Computed values

neutral complex [PtCl(OH)3(H2O)2] in water, octahedral, singlet
functional: B3LYP-D4/C-PCM with no outer waters
bond length from Pt to Cl: 2.374 Å
shortest bond length from Pt to hydroxide: 1.960 Å
longest bond length from Pt to hydroxide: 1.993 Å
bond length from Pt to water: 2.114 Å